Computed values

formula, symmetry, theory, density of electronic states g(E) within roughly 0.4 eV on either side of the Fermi level [states/eV per atom]
tetragonal Al4LuTi2, I4/mmm, WC, 0.917